We ran DFT (r2SCAN) on trigonal SrSnTeO$_{6}$ (space group P$\bar{3}$1c) and found that its minimum Te–O interatomic distance is 1.94 angstrom, its minimum Sn–O interatomic distance is 2.07 angstrom and its minimum Sr–O interatomic distance is 2.55 angstrom.